Computed values

Formula & System & Method & Remark & Result \\
\hline
SiO$_{2}$ on 4H-SiC(0001) and (000-1) & Si atom (bonded to 3 C at 1.87 to 2.01 Å; 1.8 Å from the defect's centre; 3.5 Å into the 4H-SiC from the interface at the Si face (0001) of 4H-SiC) at a C vacancy (charge 0; 3.8 Å into the 4H-SiC from the interface at the Si face (0001) of 4H-SiC) in a stack & r²SCAN ΔSCF on HSE06 geometries & atoms' shifts narrowly missed their lab check; one small model of the interface; the frozen core made Si's shifts 12% too large in test molecules & core-level Si 2p binding-energy shift (relative to the mean line inside the 4H-SiC without the defect) -0.14 eV \\
pseudomorphic Si0.5Ge0.5 on Si(001) & Si atom (bonded to 3 Si at 2.35 to 2.42 Å; 2.1 Å from the defect's centre; 2.0 Å into the Si from the interface) at a Si vacancy (charge -2; 3.4 Å into the Si from the interface) in a stack & PBEsol ΔSCF on HSE06 geometries & atoms' shifts narrowly missed their lab check; one small model of the interface; the frozen core made Si's shifts 12% too large in test molecules & core-level Si 2p binding-energy shift (relative to the same atom without the defect) -0.77 eV; initial-state part of the Si 2p shift (relative to the same atom without the defect) -0.59 eV; final-state (screening) part of the Si 2p shift (relative to the same atom without the defect) -0.18 eV \\
SiO2 on Si0.5Ge0.5(001) strained to Si & Si atom (bonded to 2 Si at 2.31 to 2.34 Å and 1 Ge at 2.44 Å; 0.0 Å from the defect's centre; 0.7 Å into the Si0.5Ge0.5 from the interface) at a Si dangling bond (backed by two Si and one Ge, a centre of the Pb family) (charge -1; 0.7 Å into the Si0.5Ge0.5 from the interface) in a stack & HSE06 ΔSCF & atoms' shifts narrowly missed their lab check; one small model of the interface; the alloy is an ordered stand-in; the frozen core made Si's shifts 12% too large in test molecules & core-level Si 2p binding-energy shift (relative to the mean line inside the Si0.5Ge0.5 without the defect) -1.45 eV \\
SiO$_{2}$/Si$_{3}$N$_{4}$ & Si atom (bonded to 3 N at 1.75 to 1.79 Å and 1 Si at 2.42 Å; 1.5 Å from the defect's centre; 0.5 Å into the amorphous Si3N4 from the interface) at an O vacancy (charge -1; spin moment 1 μB; 0.3 Å into the amorphous Si3N4 from the interface) in a stack & r²SCAN ΔSCF on HSE06 geometries & atoms' shifts narrowly missed their lab check; one small model of the interface; the mean of any spin-split line; the carrier is trapped on other atoms nearby; the frozen core made Si's shifts 12% too large in test molecules & core-level Si 2p binding-energy shift (relative to the same atom without the defect) -1.16 eV \\
model 2 of the SiO$_{2}$/Si(111) interface & Si atom (bonded to 3 O at 1.61 to 1.63 Å and 1 Si at 2.34 Å; 4.0 Å from the defect's centre; 0.6 Å into the amorphous SiO2 from the interface) at a Si dangling bond (backed by three O) (charge 0; spin moment 1 μB; 1.2 Å into the amorphous SiO2 from the interface) in a stack & r²SCAN ΔSCF on HSE06 geometries & atoms' shifts narrowly missed their lab check; one small model of the interface; the mean of any spin-split line; the frozen core made Si's shifts 12% too large in test molecules; includes this model's interface dipole & core-level Si 2p binding-energy shift (relative to the mean line inside the Si without the defect) 2.64 eV \\
bilayer of a-Hf$_{0.5}$Zr$_{0.5}$O$_{2}$ on top of a-SiO$_{2}$ & Si atom (bonded to 4 O at 1.60 to 1.65 Å; 3.4 Å from the defect's centre; 2.3 Å into the amorphous SiO2 from the interface) at interstitial H (charge +1; 2.0 Å into the amorphous SiO2 from the interface) in a stack & PBEsol ΔSCF on HSE06 geometries & atoms' shifts narrowly missed their lab check; one small model of the interface; the frozen core made Si's shifts 12% too large in test molecules; not converged with the cell's size & core-level Si 2p binding-energy shift (relative to the mean line inside the amorphous SiO2 without the defect) 0.10 eV; initial-state part of the Si 2p shift (relative to the mean line inside the amorphous SiO2 without the defect) 0.34 eV \\
Si$_{4}$O$_{5}$N$_{2}$/Si(001) stack & Si atom (bonded to 1 P at 2.26 Å and 3 Si at 2.36 to 2.39 Å; bonded to the added P; 2.1 Å into the Si from the interface) at a Si dangling bond (backed by three Si, a centre of the Pb family) with P in place of the Si (charge 0; 0.9 Å into the Si from the interface) in a stack & r²SCAN ΔSCF on HSE06 geometries & atoms' shifts narrowly missed their lab check; one small model of the interface; the frozen core made Si's shifts 12% too large in test molecules & core-level Si 2p binding-energy shift (relative to the mean line inside the Si without the defect) 0.40 eV \\
HfO2/SiO2 on Si0.75Ge0.25(001) strained to Si & Si atom (bonded to 2 H at 1.48 to 1.50 Å, 1 O at 1.65 Å and 1 Ge at 2.38 Å; bonded to the added H; 0.3 Å into the amorphous SiO2 from the Si0.75Ge0.25/SiO2 interface at the channel's lower face) at interstitial H (charge -1; 1.3 Å into the amorphous SiO2 from the Si0.75Ge0.25/SiO2 interface at the channel's lower face) in a stack & HSE06 ΔSCF & atoms' shifts narrowly missed their lab check; one small model of the interface; the alloy is an ordered stand-in; the frozen core made Si's shifts 12% too large in test molecules & core-level Si 2p binding-energy shift (relative to the same atom without the defect) -0.34 eV \\
Al$_{0.25}$Ga$_{0.75}$N with Si$_{3}$N$_{4}$ films on its polar faces & Si atom (bonded to 4 N at 1.66 to 1.86 Å; 3.1 Å from the defect's centre; 3.2 Å into the amorphous Si3N4 from the interface at the metal face (0001) of Al0.25Ga0.75N) at an N vacancy (charge +3; 5.3 Å into the amorphous Si3N4 from the interface at the N face (000-1) of Al0.25Ga0.75N) in a stack & HSE06 ΔSCF & atoms' shifts narrowly missed their lab check; one small model of the interface; includes a wider rearrangement of the stack; atoms move off their sites; the frozen core made Si's shifts 12% too large in test molecules & core-level Si 2p binding-energy shift (relative to the mean line inside the amorphous Si3N4 without the defect) 1.53 eV \\